magnesium-doped ZnS, rocksalt phase, doping level 33.3% of cation sites, no applied stress, one SQS realization with cell contents Zn32Mg16S48 | r²SCAN+rVV10 | cell volume per cation: 33.08 Å3